Computed values

| compound | space group | system | method | result |
|---|---|---|---|---|
| BaPdPt2 | R-3m | (10-14) facet | PBEsol | γ_surf 1.26 J m⁻² |
| Ag2Be3O4 | R-3m | neutral O vacancy (V_O) | r²SCAN | change in total supercell magnetisation on introducing a vacancy 0.00 μB |
| RbPt2Zn3 | Cmcm | - | r²SCAN | V/N 20.7 Å^3/atom |
| Fe2Co | P-3m1 | (21-32) facet | r²SCAN | work function φ 4.21 eV |